Simulation summary

crystal & case & functional & remark & E_FS^seg, bulk TiSi2 substitutional site to TiSi2 fracture surface (negative if bound) [eV] \\
\hline
Mn incorporated on the Si sublattice where C54-type TiSi2(001) coherently joins O-terminated low-quartz SiO2(0001) & 1 solute atom/0.59 nm², supercell matching 1:1 surface cells, rotation θ = 0.1°, ε(SiO2) = -2.9%, -3.4%, with a < b < c & r²SCAN & not checked against measurements; an idealized interface, with no sites tried inside the SiO2; may depend strongly on the coverage; the host has moments that may be an artifact; the conductor would break within itself first; the fracture surfaces are metastable; the bare oxygen-rich face may have a lower form & -1.39 \\